compound; case; method; remark; shortest adsorbate–surface Cl–Zr distance [Å]; shortest adsorbate–surface Mo–O distance [Å]; shortest adsorbate–surface O–Zr distance [Å]; maximum change in Mo–Cl bond length upon adsorption [Å]; maximum change in Mo–O bond length upon adsorption [Å]
MoO₂Cl₂ on clean monoclinic ZrO₂(-111); intact molecule, surface coverage 0.75 nm^-2; r²SCAN+rVV10; at best metastable, as a reacted form is lower in r2SCAN+rVV10; 2.60; 1.86; 2.15; 0.288; 0.094